Calculated properties

r2SCAN (our DFT code, on VASP's structure, force limit: 0.01) gives substitutional P on Si site 2 (2 Ti and 4 Si neighbors) in the film of the amorphous Ti$_{0.50}$Si$_{0.50}$/Si contact (sample 8) a segregation energy relative to the bulk of -0.27 eV and a change in n-type Schottky barrier height of -0.079 eV.
HSE06 with spin–orbit coupling predicts that B for Si in plane 1 (site 1, with 2 Ti and 4 Si as neighbours) at a contact of amorphous Ti0.50Si0.50 on Si, sample 16 has a segregation energy relative to the bulk of -0.62 eV and a change in n-type Schottky barrier height of -0.033 eV.